Q: What does r²SCAN give for C4Hf2NbTa (C2/m)?
A: The shortest Ta–X distance (X in the first shell) is 2.242 Å and the largest Ta–ligand distance in the first coordination shell is 2.244 Å.

Task: estimate the PBEsol result for Hf2Ni2Si3Ta (Cm).
Answer: shortest Ta–X distance (X in the first shell) 2.631 Å and largest Ta–ligand distance in the first coordination shell 3.378 Å

Q: What does PBE give for Li5TaO5 (C2/m)?
A: The shortest Ta–X distance (X in the first shell) is 1.996 Å and the largest Ta–ligand distance in the first coordination shell is 2.012 Å.

Task: estimate the r²SCAN result for C8Ta7Zr (P2/m).
Answer: shortest Ta–X distance (X in the first shell) 2.215 Å and largest Ta–ligand distance in the first coordination shell 2.254 Å

Q: What does PBE give for O5TaV (C2/m)?
A: The shortest Ta–X distance (X in the first shell) is 1.829 Å and the largest Ta–ligand distance in the first coordination shell is 2.167 Å.

Task: estimate the PBEsol result for NbO5Ta (P2_1/m).
Answer: shortest Ta–X distance (X in the first shell) 1.874 Å and largest Ta–ligand distance in the first coordination shell 2.194 Å